Simulation summary

At the LDA level, K$_4$Ca$_2$Cd$_2$BiSb$_3$ in Fmm2 shows a mixing energy relative to K$_2$CaCdSb$_2$ and K$_2$CaCdBi$_2$ in the P$\bar{4}$m2 structure of 0.661 meV per atom.